YRh3Si2 [Imma] / r²SCAN / phonon free energy F_ph(50 K) 40 meV atom⁻¹ / phonon free energy F_ph(100 K) 37 meV atom⁻¹ / phonon free energy F_ph(200 K) 22 meV atom⁻¹ / phonon free energy F_ph(298 K) -3 meV atom⁻¹ / phonon free energy F_ph(600 K) -122 meV atom⁻¹ / phonon free energy F_ph(1000 K) -338 meV atom⁻¹
Ca2Sc2Si2O [I4/mmm] / r²SCAN / phonon free energy F_ph(50 K) 43 meV atom⁻¹ / phonon free energy F_ph(100 K) 41 meV atom⁻¹ / phonon free energy F_ph(200 K) 29 meV atom⁻¹ / phonon free energy F_ph(298 K) 7 meV atom⁻¹ / phonon free energy F_ph(600 K) -101 meV atom⁻¹ / phonon free energy F_ph(1000 K) -304 meV atom⁻¹
Nb4CoP [P4/mcc] / r²SCAN / phonon free energy F_ph(50 K) 37 meV atom⁻¹ / phonon free energy F_ph(100 K) 35 meV atom⁻¹ / phonon free energy F_ph(200 K) 20 meV atom⁻¹ / phonon free energy F_ph(298 K) -5 meV atom⁻¹ / phonon free energy F_ph(600 K) -123 meV atom⁻¹ / phonon free energy F_ph(1000 K) -339 meV atom⁻¹
Sr2ZnP2 [Ibam] / r2SCAN+rVV10 / phonon free energy F_ph(50 K) 30 meV atom⁻¹ / phonon free energy F_ph(100 K) 26 meV atom⁻¹ / phonon free energy F_ph(200 K) 6 meV atom⁻¹ / phonon free energy F_ph(298 K) -24 meV atom⁻¹ / phonon free energy F_ph(600 K) -161 meV atom⁻¹ / phonon free energy F_ph(1000 K) -402 meV atom⁻¹
nickel orthotitanate [Fd-3m] / r2SCAN+U / phonon free energy F_ph(50 K) 69 meV atom⁻¹ / phonon free energy F_ph(100 K) 68 meV atom⁻¹ / phonon free energy F_ph(200 K) 61 meV atom⁻¹ / phonon free energy F_ph(298 K) 47 meV atom⁻¹ / phonon free energy F_ph(600 K) -33 meV atom⁻¹ / phonon free energy F_ph(1000 K) -193 meV atom⁻¹
PdAs2 [Pa-3] / r²SCAN / phonon free energy F_ph(50 K) 34 meV atom⁻¹ / phonon free energy F_ph(100 K) 31 meV atom⁻¹ / phonon free energy F_ph(200 K) 15 meV atom⁻¹ / phonon free energy F_ph(298 K) -11 meV atom⁻¹ / phonon free energy F_ph(600 K) -136 meV atom⁻¹ / phonon free energy F_ph(1000 K) -360 meV atom⁻¹
Eu2H3Br [P-3m1] / r²SCAN / phonon free energy F_ph(50 K) 86 meV atom⁻¹ / phonon free energy F_ph(100 K) 82 meV atom⁻¹ / phonon free energy F_ph(200 K) 66 meV atom⁻¹ / phonon free energy F_ph(298 K) 43 meV atom⁻¹ / phonon free energy F_ph(600 K) -58 meV atom⁻¹ / phonon free energy F_ph(1000 K) -243 meV atom⁻¹
NiAs-type lanthanum monoiodide / r2SCAN+rVV10 / phonon free energy F_ph(50 K) 17 meV atom⁻¹ / phonon free energy F_ph(100 K) 10 meV atom⁻¹ / phonon free energy F_ph(200 K) -20 meV atom⁻¹ / phonon free energy F_ph(298 K) -61 meV atom⁻¹ / phonon free energy F_ph(600 K) -233 meV atom⁻¹ / phonon free energy F_ph(1000 K) -520 meV atom⁻¹
ZnBeTe2 [Cm] / r2SCAN+rVV10 / phonon free energy F_ph(50 K) 37 meV atom⁻¹ / phonon free energy F_ph(100 K) 32 meV atom⁻¹ / phonon free energy F_ph(200 K) 12 meV atom⁻¹ / phonon free energy F_ph(298 K) -18 meV atom⁻¹ / phonon free energy F_ph(600 K) -151 meV atom⁻¹ / phonon free energy F_ph(1000 K) -386 meV atom⁻¹
CaLaAgTe2Se [Cmcm] / r2SCAN+rVV10 / phonon free energy F_ph(50 K) 18 meV atom⁻¹ / phonon free energy F_ph(100 K) 11 meV atom⁻¹ / phonon free energy F_ph(200 K) -18 meV atom⁻¹ / phonon free energy F_ph(298 K) -58 meV atom⁻¹ / phonon free energy F_ph(600 K) -228 meV atom⁻¹ / phonon free energy F_ph(1000 K) -512 meV atom⁻¹
Rb2AgSb [Cmcm] / r2SCAN+rVV10 / phonon free energy F_ph(50 K) 12 meV atom⁻¹ / phonon free energy F_ph(100 K) 1 meV atom⁻¹ / phonon free energy F_ph(200 K) -37 meV atom⁻¹ / phonon free energy F_ph(298 K) -86 meV atom⁻¹ / phonon free energy F_ph(600 K) -282 meV atom⁻¹ / phonon free energy F_ph(1000 K) -603 meV atom⁻¹
ZrSn2 [Fddd] / r²SCAN / phonon free energy F_ph(50 K) 24 meV atom⁻¹ / phonon free energy F_ph(100 K) 19 meV atom⁻¹ / phonon free energy F_ph(200 K) -5 meV atom⁻¹ / phonon free energy F_ph(298 K) -39 meV atom⁻¹ / phonon free energy F_ph(600 K) -190 meV atom⁻¹ / phonon free energy F_ph(1000 K) -449 meV atom⁻¹
LiPd [P-6m2] / r²SCAN / phonon free energy F_ph(50 K) 43 meV atom⁻¹ / phonon free energy F_ph(100 K) 40 meV atom⁻¹ / phonon free energy F_ph(200 K) 25 meV atom⁻¹ / phonon free energy F_ph(298 K) 0.0 meV atom⁻¹ / phonon free energy F_ph(600 K) -115 meV atom⁻¹ / phonon free energy F_ph(1000 K) -327 meV atom⁻¹
BaYCuSe3 [Cmcm] / r2SCAN+rVV10 / phonon free energy F_ph(50 K) 23 meV atom⁻¹ / phonon free energy F_ph(100 K) 17 meV atom⁻¹ / phonon free energy F_ph(200 K) -7 meV atom⁻¹ / phonon free energy F_ph(298 K) -43 meV atom⁻¹ / phonon free energy F_ph(600 K) -197 meV atom⁻¹ / phonon free energy F_ph(1000 K) -462 meV atom⁻¹
BaNdInO4 [P21/c] / r²SCAN / phonon free energy F_ph(50 K) 48 meV atom⁻¹ / phonon free energy F_ph(100 K) 45 meV atom⁻¹ / phonon free energy F_ph(200 K) 31 meV atom⁻¹ / phonon free energy F_ph(298 K) 8 meV atom⁻¹ / phonon free energy F_ph(600 K) -103 meV atom⁻¹ / phonon free energy F_ph(1000 K) -308 meV atom⁻¹
β-sodium metagallate / r²SCAN / phonon free energy F_ph(50 K) 63 meV atom⁻¹ / phonon free energy F_ph(100 K) 61 meV atom⁻¹ / phonon free energy F_ph(200 K) 51 meV atom⁻¹ / phonon free energy F_ph(298 K) 34 meV atom⁻¹ / phonon free energy F_ph(600 K) -57 meV atom⁻¹ / phonon free energy F_ph(1000 K) -233 meV atom⁻¹
HfTiS4 [C2/m] / r2SCAN+rVV10 / phonon free energy F_ph(50 K) 41 meV atom⁻¹ / phonon free energy F_ph(100 K) 38 meV atom⁻¹ / phonon free energy F_ph(200 K) 23 meV atom⁻¹ / phonon free energy F_ph(298 K) -2 meV atom⁻¹ / phonon free energy F_ph(600 K) -119 meV atom⁻¹ / phonon free energy F_ph(1000 K) -332 meV atom⁻¹
Sc6IrO12 [R-3] / r²SCAN / phonon free energy F_ph(50 K) 69 meV atom⁻¹ / phonon free energy F_ph(100 K) 68 meV atom⁻¹ / phonon free energy F_ph(200 K) 61 meV atom⁻¹ / phonon free energy F_ph(298 K) 47 meV atom⁻¹ / phonon free energy F_ph(600 K) -31 meV atom⁻¹ / phonon free energy F_ph(1000 K) -191 meV atom⁻¹
Ba4PtTi2O10 [Cmce] / r²SCAN / phonon free energy F_ph(50 K) 56 meV atom⁻¹ / phonon free energy F_ph(100 K) 53 meV atom⁻¹ / phonon free energy F_ph(200 K) 40 meV atom⁻¹ / phonon free energy F_ph(298 K) 19 meV atom⁻¹ / phonon free energy F_ph(600 K) -84 meV atom⁻¹ / phonon free energy F_ph(1000 K) -277 meV atom⁻¹
Sr2InHfO6 [P21/c] / r²SCAN / phonon free energy F_ph(50 K) 49 meV atom⁻¹ / phonon free energy F_ph(100 K) 46 meV atom⁻¹ / phonon free energy F_ph(200 K) 33 meV atom⁻¹ / phonon free energy F_ph(298 K) 10 meV atom⁻¹ / phonon free energy F_ph(600 K) -100 meV atom⁻¹ / phonon free energy F_ph(1000 K) -302 meV atom⁻¹
FeCo3Ga2 [P4/mmm] / r²SCAN / phonon free energy F_ph(50 K) 38 meV atom⁻¹ / phonon free energy F_ph(100 K) 36 meV atom⁻¹ / phonon free energy F_ph(200 K) 23 meV atom⁻¹ / phonon free energy F_ph(298 K) -1 meV atom⁻¹ / phonon free energy F_ph(600 K) -115 meV atom⁻¹ / phonon free energy F_ph(1000 K) -326 meV atom⁻¹
Ca5Al2Sb6 [Pbam] / r2SCAN+rVV10 / phonon free energy F_ph(50 K) 27 meV atom⁻¹ / phonon free energy F_ph(100 K) 22 meV atom⁻¹ / phonon free energy F_ph(200 K) -1 meV atom⁻¹ / phonon free energy F_ph(298 K) -34 meV atom⁻¹ / phonon free energy F_ph(600 K) -181 meV atom⁻¹ / phonon free energy F_ph(1000 K) -434 meV atom⁻¹
Pb(OH)Cl [C2/m] / r2SCAN+rVV10 / phonon free energy F_ph(50 K) 99 meV atom⁻¹ / phonon free energy F_ph(100 K) 94 meV atom⁻¹ / phonon free energy F_ph(200 K) 76 meV atom⁻¹ / phonon free energy F_ph(298 K) 49 meV atom⁻¹ / phonon free energy F_ph(600 K) -70 meV atom⁻¹ / phonon free energy F_ph(1000 K) -279 meV atom⁻¹
BaMnSbF [P4/nmm] / r2SCAN+rVV10 / phonon free energy F_ph(50 K) 26 meV atom⁻¹ / phonon free energy F_ph(100 K) 22 meV atom⁻¹ / phonon free energy F_ph(200 K) -1 meV atom⁻¹ / phonon free energy F_ph(298 K) -34 meV atom⁻¹ / phonon free energy F_ph(600 K) -180 meV atom⁻¹ / phonon free energy F_ph(1000 K) -433 meV atom⁻¹
ScHf6N8 [Fm-3m] / r²SCAN / phonon free energy F_ph(50 K) 65 meV atom⁻¹ / phonon free energy F_ph(100 K) 63 meV atom⁻¹ / phonon free energy F_ph(200 K) 54 meV atom⁻¹ / phonon free energy F_ph(298 K) 37 meV atom⁻¹ / phonon free energy F_ph(600 K) -51 meV atom⁻¹ / phonon free energy F_ph(1000 K) -223 meV atom⁻¹
CaZrV2O8 [I-4m2] / r²SCAN / phonon free energy F_ph(50 K) 74 meV atom⁻¹ / phonon free energy F_ph(100 K) 73 meV atom⁻¹ / phonon free energy F_ph(200 K) 64 meV atom⁻¹ / phonon free energy F_ph(298 K) 49 meV atom⁻¹ / phonon free energy F_ph(600 K) -33 meV atom⁻¹ / phonon free energy F_ph(1000 K) -196 meV atom⁻¹
Cd2GeAs4 [Pnma] / r²SCAN / phonon free energy F_ph(50 K) 26 meV atom⁻¹ / phonon free energy F_ph(100 K) 21 meV atom⁻¹ / phonon free energy F_ph(200 K) -3 meV atom⁻¹ / phonon free energy F_ph(298 K) -37 meV atom⁻¹ / phonon free energy F_ph(600 K) -186 meV atom⁻¹ / phonon free energy F_ph(1000 K) -444 meV atom⁻¹
pentaniobium trisilicide [I4/mcm] / r²SCAN / phonon free energy F_ph(50 K) 44 meV atom⁻¹ / phonon free energy F_ph(100 K) 42 meV atom⁻¹ / phonon free energy F_ph(200 K) 30 meV atom⁻¹ / phonon free energy F_ph(298 K) 9 meV atom⁻¹ / phonon free energy F_ph(600 K) -98 meV atom⁻¹ / phonon free energy F_ph(1000 K) -299 meV atom⁻¹
strontium pyrosulfate [P-1] / r²SCAN / phonon free energy F_ph(50 K) 92 meV atom⁻¹ / phonon free energy F_ph(100 K) 89 meV atom⁻¹ / phonon free energy F_ph(200 K) 76 meV atom⁻¹ / phonon free energy F_ph(298 K) 56 meV atom⁻¹ / phonon free energy F_ph(600 K) -35 meV atom⁻¹ / phonon free energy F_ph(1000 K) -206 meV atom⁻¹
XeF4 [P21/c] / r2SCAN+rVV10 / phonon free energy F_ph(50 K) 44 meV atom⁻¹ / phonon free energy F_ph(100 K) 40 meV atom⁻¹ / phonon free energy F_ph(200 K) 21 meV atom⁻¹ / phonon free energy F_ph(298 K) -7 meV atom⁻¹ / phonon free energy F_ph(600 K) -132 meV atom⁻¹ / phonon free energy F_ph(1000 K) -356 meV atom⁻¹
SrLaS2F [P4/nmm] / r²SCAN / phonon free energy F_ph(50 K) 32 meV atom⁻¹ / phonon free energy F_ph(100 K) 28 meV atom⁻¹ / phonon free energy F_ph(200 K) 9 meV atom⁻¹ / phonon free energy F_ph(298 K) -21 meV atom⁻¹ / phonon free energy F_ph(600 K) -155 meV atom⁻¹ / phonon free energy F_ph(1000 K) -391 meV atom⁻¹
Rb2NaVF6 [R-3m] / r2SCAN+U / phonon free energy F_ph(50 K) 41 meV atom⁻¹ / phonon free energy F_ph(100 K) 38 meV atom⁻¹ / phonon free energy F_ph(200 K) 22 meV atom⁻¹ / phonon free energy F_ph(298 K) -4 meV atom⁻¹ / phonon free energy F_ph(600 K) -124 meV atom⁻¹ / phonon free energy F_ph(1000 K) -342 meV atom⁻¹